compound, symmetry, case, theory, remark, result
BaCdNi₂, #166, on the lattice of BaRh2Cd, HSE06, -, D(E) averaged from about 0.2 eV below to about 0.2 eV above EF 0.450 states/eV per atom; mean Fermi velocity ⟨vF⟩ 6.624 10⁵ m/s
AlAsBSb, #25, -, PBEsol, -, D(E) averaged from about 0.2 eV below to about 0.2 eV above EF 0.075 states/eV per atom; G_Hill 47.94 GPa; E_VRH 120.0 GPa; ν_VRH 0.252; empirically predicted hardness HV 7.239 GPa; polycrystalline longitudinal elastic wave velocity vl 5.515 km/s
BiMoSb, #139, at 2 GPa, r2SCAN-L, doubtful, D(E) averaged from about 0.2 eV below to about 0.2 eV above EF 0.563 states/eV per atom
GaLa₄Mg₃, #166, +1.5% uniaxial strain along [1-100], PBEsol, -, "D(E) averaged from about 0.2 eV below to about 0.2 eV above EF 1.019 states/eV per atom; strain-induced change in total energy 1.197 meV/atom; σ (uniaxial, tension positive) 0.846 GPa"
Ir₂SiZn, #123, -, r2SCAN, -, D(E) averaged from about 0.2 eV below to about 0.2 eV above EF 0.318 states/eV per atom; Drude plasma energy ħω_p averaged over directions 6.015 eV; ωp (basal plane) 5.842 eV; c-axis Drude plasma frequency 6.347 eV; ρ × λ (directional average) 11.69 10⁻¹⁶ Ω m²; (ρλ)_ab 14.64 10⁻¹⁶ Ω m²
CdCuZn₂, #123, on the lattice of AgCuZn2, HSE03, -, D(E) averaged from about 0.2 eV below to about 0.2 eV above EF 0.143 states/eV per atom
Cu₂Si₂Zr, #139, -, r2SCAN, -, D(E) averaged from about 0.2 eV below to about 0.2 eV above EF 0.245 states/eV per atom; Drude plasma energy ħω_p averaged over directions 2.946 eV; ωp (basal plane) 2.969 eV; c-axis Drude plasma frequency 2.901 eV; ρ × λ (directional average) 29.22 10⁻¹⁶ Ω m²; (ρλ)_ab 30.07 10⁻¹⁶ Ω m²
NScSnTi, #186, -, PBEsol, -, D(E) averaged from about 0.2 eV below to about 0.2 eV above EF 0.482 states/eV per atom; G_Hill 90.12 GPa; E_VRH 221.6 GPa; C11 252.3 GPa; C12 81.86 GPa; C13 73.32 GPa
Br₃IO₂Ru₂, #1, -, rVV10, doubtful: it relaxed to a cell whose proportions differ from the given one's by over 8%, D(E) averaged from about 0.2 eV below to about 0.2 eV above EF 0.360 states/eV per atom
Pt₂RhSn, #123, -1.2% uniaxial strain along [110], optB88-vdW, -, D(E) averaged from about 0.2 eV below to about 0.2 eV above EF 0.672 states/eV per atom; mean Fermi velocity ⟨vF⟩ 2.951 10⁵ m/s
Mo2Pb3Sb, Fmm2, -, SOGGA11, -, D(E) averaged from about 0.2 eV below to about 0.2 eV above EF 0.603 states/eV per atom
CsZn4Bi3, P4/mmm, -, HSE06, -, D(E) averaged from about 0.2 eV below to about 0.2 eV above EF 0.107 states/eV per atom; G_Hill 10.11 GPa; E_VRH 26.50 GPa; C11 46.51 GPa; C12 20.08 GPa; C13 13.49 GPa
CuSnZr, #186, -, HSE06, -, D(E) averaged from about 0.2 eV below to about 0.2 eV above EF 0.370 states/eV per atom; G_Hill 70.07 GPa; E_VRH 174.7 GPa; C11 217.4 GPa; C12 77.24 GPa; C13 72.29 GPa
Ge₇Pb, #121, -, LDA, -, D(E) averaged from about 0.2 eV below to about 0.2 eV above EF 0.026 states/eV per atom; G_Hill 45.62 GPa; E_VRH 110.7 GPa; C11 109.7 GPa; C12 41.47 GPa; C13 41.81 GPa
Pt₅Sn₂, #123, -, WC, -, D(E) averaged from about 0.2 eV below to about 0.2 eV above EF 0.203 states/eV per atom
CuNbRuW, #10, -, r2SCAN+rVV10, -, D(E) averaged from about 0.2 eV below to about 0.2 eV above EF 0.630 states/eV per atom; mean Fermi velocity ⟨vF⟩ 4.904 10⁵ m/s
LuPd₂Sb₂Zr, #164, on the lattice of LaZrPd2Sb2, PBEsol, -, D(E) averaged from about 0.2 eV below to about 0.2 eV above EF 0.616 states/eV per atom
Au₂Ga₂ScY, #164, on the lattice of YScCu2Ga2, MGGAC, -, D(E) averaged from about 0.2 eV below to about 0.2 eV above EF 0.333 states/eV per atom
B₃Mo, #166, -, PBEsol, -, D(E) averaged from about 0.2 eV below to about 0.2 eV above EF 0.116 states/eV per atom
AgAu₆, #123, -, SOGGA, -, D(E) averaged from about 0.2 eV below to about 0.2 eV above EF 0.254 states/eV per atom
LuMo₅, #123, +0.5% uniaxial strain along [100], WC, -, D(E) averaged from about 0.2 eV below to about 0.2 eV above EF 0.768 states/eV per atom
B11 TiAg, P4/nmm, +2.4% uniaxial strain along [110], SCAN, -, "D(E) averaged from about 0.2 eV below to about 0.2 eV above EF 0.373 states/eV per atom; mean Fermi velocity ⟨vF⟩ 4.466 10⁵ m/s; strain-induced change in total energy 2.830 meV/atom; σ (uniaxial, tension positive) 2.145 GPa"
Hf₂NZr, #65, -, r2SCAN, -, D(E) averaged from about 0.2 eV below to about 0.2 eV above EF 0.417 states/eV per atom; mean Fermi velocity ⟨vF⟩ 4.272 10⁵ m/s
Rh₂Ti, #65, -, LDA (VWN), -, D(E) averaged from about 0.2 eV below to about 0.2 eV above EF 0.709 states/eV per atom